The reaction HfCp2Me2 → Hf(C5H5)2Me* + Me* (HfCp2Me2 = bis(cyclopentadienyl)dimethylhafnium) at a full inhibitor layer of pyridine (bound by pyridine → C5H4N* + ½ H2; 4.7 per nm²) on pristine W(110) (1.48 nm² cell) was studied in optB88-vdW//r²SCAN+rVV10 (remark: not checked against measurements; a higher saddle may lie on the way; the reference layer relaxed to a lower form), where its transition-state energy (relative to the separated reactants) equals 2.47 eV, its activation barrier (from the adsorbed state) equals 3.29 eV and its shift of the transition-state energy by the inhibitor (inhibited less uninhibited surface, each at its best site) equals 4.03 eV.
Within r²SCAN ΔSCF on r²SCAN+rVV10 geometries, a C atom (in a molecule with no bond to the surface; bonded to 2 H and 2 C; one of 2 alike) of intact adsorbed (benzene)(1,3-cyclohexadiene)ruthenium on non-crystalline SiO$_{2}$ carrying 4.1 OH per nm² of surface (coverage 0.69 per nm²) (remark: its lab check passed, but had no case like this; one small patch, and a learned potential made the glass; the surface is metastable, as it has a lower form) is found to have a core-level C 1s binding energy (from the vacuum level of the adsorbate-free surface, calibrated to one measured line) of 289.74 eV.
Within ωB97M-V/SMD//B3LYP-D4 with no outer waters, aqueous [NbO(H3SiO4)(OH)2(H2O)2] (distorted octahedral, singlet, ligand bound by 1 O, protonated at O ×3; ligand, in any protonation state: silicate) is found to have an intrinsic atomic orbital charge on Nb of 1.82 e, an intrinsic atomic orbital charge on the H3SiO4 ligand of -0.46 e, a mean intrinsic atomic orbital charge per hydroxide ligand of -0.44 e, a mean intrinsic atomic orbital charge per water ligand of 0.10 e, an intrinsic atomic orbital charge on the oxo ligand of -0.69 e and an intrinsic atomic orbital charge on the most positive H of 0.433 e.
a (Sc_Al)₂ complex at the 180° domain wall lying in the (21$\bar{3}$0) plane of wurtzite AlN (an IDB* with a kink every 2½ cells, whose step moves those kinks, charge 0, defect at (0.333, 0.667, 0) and (-0.667, 0.667, 0) of the non-polar parent's cell, one defect per 82 Å² of wall) was studied in LDA on r²SCAN+rVV10 geometries (remark: not checked against measurements), where its binding energy to the wall (positive if they attract) equals 0.106 eV and its size of its energy difference between the two domains equals 0.001 eV.
Within ωB97M-V/SMD//B3LYP-D4 with 12 explicit outer waters, aqueous [In(C2H7NO)(H2O)4]³⁺ (octahedral, singlet, ligand bound by 1 alcohol OH and 1 amine N, protonated at coordinated alcohol O; ligand, in any protonation state: ethanolamine) (remark: a structure keeps a stray imaginary mode) is found to have a total intrinsic atomic orbital charge on the outer waters of 0.84 e.
Within ωB97M-V//ωB97X-D3(BJ), gaseous ZnEtF (name: ethylfluorozinc) is found to have a C 2p share of the orbital emptied by vertical ionization of 61 %, a Zn 4s share of the orbital emptied by vertical ionization of 15 %, a H 1s share of the orbital emptied by vertical ionization of 13 %, a F 2p share of the orbital emptied by vertical ionization of 6 %, a share of the orbital emptied by vertical ionization that lies outside the free atoms' occupied shells of 4 % and a root-mean-square radius of the orbital emptied by vertical ionization of 1.7 Å.
gaseous CH2NMe2 (name: dimethylaminomethyl radical) was studied in CCSD(T)//ωB97X-D3(BJ) (remark: not checked against measurements), where its vertical ionization energy equals 6.15 eV.
a cluster of 4 Au atoms on adsorbate-free tetragonal W$_{2}$N(001) isostructural with β-Mo$_{2}$N (unreacted with the surface) was studied in r²SCAN+rVV10 (remark: this method missed its lab check; the slab's magnetism may be an artefact; the surface is metastable, as it has a lower form), where its energy of the heaped or upright form less the flat-lying form equals 1.96 eV.
An O atom (bonded to 3 Al at 1.74 to 1.84 Å; 2.8 Å from the defect's centre; 5.1 Å into the amorphous Al2O3 from the interface at the Ga face (0001) of Al0.25Ga0.75N) at an O vacancy (charge 0; 3.2 Å into the amorphous Al2O3 from the interface at the N face (000-1) of Al0.25Ga0.75N) in a stack of Al$_{2}$O$_{3}$-covered Al$_{0.25}$Ga$_{0.75}$N(0001) was studied in HSE06 ΔSCF (remark: atoms' shifts narrowly missed their lab check; one small model of the interface; the glass has partly ordered), where its core-level O 1s binding-energy shift (relative to the mean line inside the amorphous Al2O3 without the defect) equals 0.13 eV.
N on Ge's site in diamond-cubic Ge (Fd-3m) (in its lowest form at each charge) was studied in r²SCAN, where its relaxation volume (charge -1, Fermi level at the valence band top) equals -18.6 Å³, its relaxation volume (charge -1, Fermi level at the conduction band bottom) equals -26.0 Å³, its slope of the formation energy with tensile biaxial strain in the (001) plane (charge -1, Fermi level at the valence band top) equals 108 meV/%, its slope of the formation energy with tensile strain under uniaxial stress along [110] (charge -1, Fermi level at the valence band top, minimum over orientations) equals -10 meV/% and its slope of the formation energy with tensile strain under uniaxial stress along [110] (charge -1, Fermi level at the valence band top, maximum over orientations) equals 116 meV/%.
Within r²SCAN+SOC, SrPtIn4 (Cmcm) (r2SCAN structure, axes a < c < b) is found to have a ballistic conductance per area (across the (001) plane) of 0.363 ×10¹⁵ S/m², a ballistic conductance per area (across the (100) plane) of 0.471 ×10¹⁵ S/m², a ballistic conductance per area (across the (010) plane) of 0.312 ×10¹⁵ S/m², a ballistic conductance per area (across the (110) plane) of 0.461 ×10¹⁵ S/m², a ballistic conductance per area (across the (101) plane) of 0.446 ×10¹⁵ S/m² and a ballistic conductance per area (across the (011) plane) of 0.371 ×10¹⁵ S/m².
Within ωB97X-D3(BJ), the gas-phase protolysis MoO2Br2 + HN(CH3)2 → MoO2(N(CH3)2)Br + HBr is found to have a Mo-Br distance (reacting bond in the first reactant) of 2.38 Å, a Mo-Br Mayer bond order (reacting bond in the first reactant) of 1.03, a Hirshfeld charge on the Mo in the first reactant of 0.83 e, a H-N distance (reacting bond in the second reactant) of 1.01 Å and a H-N Mayer bond order (reacting bond in the second reactant) of 0.98.
The reaction MoO2Cl2 → MoOCl2* + O* at a full inhibitor layer of acetic acid (bound by AcOH → C2H3O2* + ½ H2; 7.6 per nm²), less one molecule per cell, on pristine Ru(0001) (1.57 nm² cell) was studied in optB88-vdW//r²SCAN+rVV10 (remark: not checked against measurements; an unconfirmed saddle), where its transition-state energy (relative to the separated reactants) equals -0.06 eV and its shift of the transition-state energy by the inhibitor (inhibited less uninhibited surface, each at its best site) equals 2.41 eV.
An ordered monolayer of the carboxylic acid C7H6O2 (R-COOH → RCOO* + H*, R = phenyl, H* on a surface anion) on bare (001)-oriented monoclinic WO$_{3}$ surface (3.69 molecules per nm², 2 per cell) was studied in rev-vdW-DF2 (remark: this kind of calculation missed its lab check; such tilts were far too large; protons moved, so the layer isn't quite the equation's product), where its mean tilt of the tails from the surface normal equals 40.5 degrees.
Within RPBE//rev-vdW-DF2, MoF6 (Pnma) (remark: not checked against measurements; has imaginary modes) is found to have a harmonic enthalpy of formation at 298 K (from solid Mo and F2 gas at 1 bar) of -2.426 eV/atom.
Within HSE06+D3(BJ)//r²SCAN+rVV10, a single Ni adatom on monolayer WS2 (unreacted with the surface) (remark: the same calculation in r2SCAN+rVV10 missed its lab check; the program warned about an electronic state) is found to have a binding energy against the free atom (positive if bound) of 2.20 eV.
Within PW6B95-D3(BJ)//ωB97X-D3(BJ), Ga(CH$_{3}$)$_{3}$ + Si$_{2}$H$_{6}$ → GaH(CH$_{3}$)$_{2}$ + CH$_{3}$SiH$_{2}$SiH$_{3}$ (gas-phase ligand exchange) (remark: not checked against measurements) is found to have an activation enthalpy at 298 K (from separated reactants, singlet path) of 103.0 kJ/mol.
A Ga atom (bonded to 4 O at 1.82 to 1.85 Å) in amorphous indium gallium zinc oxide with an atomic ratio of In:Ga:Zn = 1:3:2 (defect-free, quenched sample 4) was studied in HSE06 on r²SCAN geometries (remark: such values missed their lab check; a learned potential made the glass), where its quadrupole coupling C_Q of ⁷¹Ga equals -12.3 MHz.
Within r²SCAN-D4//ωB97X-D3(BJ), ion-pair production in the gas phase (e + AuCl$_{2}$ → AuCl⁺ + Cl⁻ + e) (remark: not checked against measurements) is found to have a thermochemical threshold energy at 0 K of 9.72 eV.
Within RPBE on r²SCAN geometries, slip by 1/2[10$\bar{1}$] on the (111) plane in AlTi (P4/mmm) (remark: not checked against measurements) is found to have a unstable stacking fault energy (relaxed only along the normal) of 859 mJ/m² and a fault energy after the whole slip (relaxed only along the normal) of 662 mJ/m².
adsorbed Co(CO) on CoSi(100) (mixed Co/Si termination, 12.8 Si/nm² preadsorbed) (1.17 nm² cell) was studied in optB88-vdW//rev-vdW-DF2 (remark: the same calculation in rev-vdW-DF2 missed its lab check on clean surfaces), where its formation energy (against Co(s), CH4(g), H2O(g) and H2(g)) equals 0.74 eV and its change in adsorption energy from the clean surface (positive if weaker) equals -0.87 eV.
Within PBEsol ΔSCF on r²SCAN+rVV10 geometries, an F atom (bonded to Si of the surface; one of 2 alike) of reacted XeF2 (split into Xe (with no bond to the surface) and 2 × F (on Si)) on clean Si(100)-p(2×2) with buckled dimers (coverage 0.85 per nm²) (remark: not checked against measurements; other products may be lower) is found to have a core-level F 1s binding-energy shift (relative to F bonded to Xe in gaseous XeF2) of -1.09 eV.
dissociative electron capture by gaseous WH$_{2}$F$_{4}$ to give WHF$_{4}$⁻ and atomic hydrogen was studied in ωB97M-V//ωB97X-D3(BJ) (remark: not checked against measurements), where its thermochemical threshold energy at 0 K equals -0.36 eV.
one Ta atom on freestanding single-layer h-BN with an isolated B monovacancy (where it lands, in a periodic sheet of 71 atoms) was studied in r²SCAN+rVV10, where its highest filled level relative to the vacuum (on the atom's side) equals -3.31 eV and its lowest empty level relative to the vacuum (on the atom's side) equals -2.60 eV.